DFT results

compound; space group; case; theory; remark; result
Sn5Ge7; P3; In substituting for Sn (next to 1 Ge and 3 Sn), 1 in 15; optB88-vdW; doubtful: it includes the strain energy of another functional's geometry; substitution energy E_sub 0.23 eV
L10 CoPt; -; cobalt-site scandium, 1 in 16; MS-B86bl; -; "density of states within about 0.4 eV of the Fermi energy 0.758 states/eV per atom; spin polarisation near the Fermi level -48.15 %; total spin magnetic moment of the cell 34.02 μB; max. atomic spin moment ms 2.087 μB"